Computed values

Formula	Space group	System	Functional	Remark	Result
SnPt3S5Te3	P1	Se substituting for Te (site 3 of 3), 1 in 6	MACE-MPA-0 (machine-learned potential)	doubtful: it includes the strain energy of another functional's geometry	substitution energy 0.0 eV
(11-20)-oriented HgMgTe2 surface	No. 160	6.9 Å thick layer	r2SCAN	-	ionisation energy 5.5 eV